- FeSeS (P21/c), (010) surface, 11.0 Å film: DFT-HSE06 calculated smallest direct gap 2.067 eV
- LiCaCoH6 (F-43m), (110) surface, 7.1 Å film: DFT-HSE06 calculated smallest direct gap 4.401 eV
- silicon(110) surface (P2₁/m), 9.7 Å thick hydrogen-passivated film: revTPSS calculated smallest direct gap 1.473 eV; vs measured: bulk Si (Fd-3m): smallest direct gap = 3.38 eV (298 K, approximate, transition at zone centre, electromodulation reflectance)
- F₄Fr₅H (I4/m): HSE12+SOC calculated smallest direct gap 4.698 eV